Calculated properties

N2 adsorbed on a free monolayer of MoS2, with one top S in 16 missing, coverage 0.72 per nm², intact; r2SCAN+rVV10; deformation energy of the surface: 0.00 eV; deformation energy of the adsorbate: 0.00 eV; interaction energy of adsorbate and substrate frozen in their adsorbed geometries: -0.14 eV; E$_c$^nl contribution to E$_{ads}$: -0.10 eV; change in vibrational zero-point energy (ZPE) due to adsorption: 0.01 eV; highest normal-mode wavenumber of the adsorbate in the harmonic approximation: 2418 cm⁻¹
GeH$_4$ on F-terminated monoclinic ZrO$_2$($\bar{1}$11), 18.0 F per nm², adsorbed without dissociation, 0.75/nm²; r2SCAN+rVV10 (remark: the surface is metastable, as it has a lower form); deformation energy of the surface: 0.09 eV; deformation energy of the adsorbate: 0.03 eV; interaction energy of adsorbate and substrate frozen in their adsorbed geometries: -0.43 eV; E$_c$^nl contribution to E$_{ads}$: -0.20 eV; change in vibrational zero-point energy (ZPE) due to adsorption: 0.05 eV; highest normal-mode wavenumber of the adsorbate in the harmonic approximation: 2206 cm⁻¹
HF on the fully Si–CH$_3$ terminated Si(111) surface, adsorbed without dissociation, 0.87/nm²; r2SCAN+rVV10; deformation energy of the surface: 0.01 eV; deformation energy of the adsorbate: 0.01 eV; interaction energy of adsorbate and substrate frozen in their adsorbed geometries: -0.18 eV; E$_c$^nl contribution to E$_{ads}$: -0.04 eV; change in vibrational zero-point energy (ZPE) due to adsorption: 0.04 eV; highest normal-mode wavenumber of the adsorbate in the harmonic approximation: 3920 cm⁻¹
NH$_3$ on unpassivated, bare Cu(111), adsorbed without dissociation, 1.14/nm²; r2SCAN+rVV10; deformation energy of the surface: 0.07 eV; deformation energy of the adsorbate: 0.01 eV; interaction energy of adsorbate and substrate frozen in their adsorbed geometries: -0.89 eV; E$_c$^nl contribution to E$_{ads}$: -0.16 eV; change in vibrational zero-point energy (ZPE) due to adsorption: 0.09 eV; highest normal-mode wavenumber of the adsorbate in the harmonic approximation: 3556 cm⁻¹
Hf(OiPr)4 adsorbed on hydroxylated α-Al2O3(0001), with 15.3 bridging OH per nm², adsorbed without dissociation, 0.73/nm²; r2SCAN+rVV10; deformation energy of the surface: 0.52 eV; deformation energy of the adsorbate: 0.87 eV; interaction energy of adsorbate and substrate frozen in their adsorbed geometries: -3.57 eV; E$_c$^nl contribution to E$_{ads}$: -1.02 eV
C$_2$H$_4$(ads) on Si$_{0.5}$Ge$_{0.5}$(100)-(2×1)-H, with two H per dimer, one on each atom, adsorbed without dissociation, 0.82/nm²; r2SCAN+rVV10 (remark: one random arrangement of the alloy; at best metastable, as a reacted form is lower in r2SCAN+rVV10); deformation energy of the surface: 0.00 eV; deformation energy of the adsorbate: 0.00 eV; interaction energy of adsorbate and substrate frozen in their adsorbed geometries: -0.17 eV; E$_c$^nl contribution to E$_{ads}$: -0.13 eV; change in vibrational zero-point energy (ZPE) due to adsorption: 0.02 eV; highest normal-mode wavenumber of the adsorbate in the harmonic approximation: 3215 cm⁻¹
SiMe3(NEt2) adsorbed on amorphous SiO2 with 4.1 Si-CH3 per nm², adsorbed without dissociation, 0.69/nm²; r2SCAN+rVV10 (remark: one small patch, and a learned potential made the glass); deformation energy of the surface: 0.03 eV; deformation energy of the adsorbate: 0.03 eV; interaction energy of adsorbate and substrate frozen in their adsorbed geometries: -0.67 eV; E$_c$^nl contribution to E$_{ads}$: -0.55 eV
tricarbonyl(2,3-dimethylbutadiene)ruthenium adsorbed on hydroxylated anatase TiO2(001), with 4.7 terminal OH per nm², adsorbed without dissociation, 0.78/nm²; r2SCAN+rVV10 (remark: the real surface's reconstruction is left out); deformation energy of the surface: 0.03 eV; deformation energy of the adsorbate: 0.02 eV; interaction energy of adsorbate and substrate frozen in their adsorbed geometries: -0.83 eV; E$_c$^nl contribution to E$_{ads}$: -0.49 eV